Within an optimally tuned hybrid (PBE-based, with a spin-orbit correction), ordered Ga0.25Al0.75N in Pmn21, No. 31 is found to have a calculated band gap indirectness (E_dir − Eg) from the optimally tuned hybrid of 0.00 eV.

Within r2SCAN, the (110) surface plane of W3Co3N (tungsten cobalt nitride) in Fd-3m, No. 227 is found to have a γ_surf of 2.95 J/m².